Computed values

With r2SCAN+rVV10 on r2SCAN geometries, we obtain for the recoil ejection of SiH from the surface of Si(100)-(2×1), with one NH2 and one H on each dimer, and every NH2 on the same side of the row (surface-normal impulse toward the vacuum on all of SiH, linked to the slab by 3 Si–Si bonds, its Si located 2.28 Å below the uppermost atom, 1.18 nm² cell at 0 K) (remark: the same calculation in r2SCAN missed its lab check on differences between elements' cohesive energies) a frozen-geometry removal energy E_rem of neutral SiH of 7.21 eV.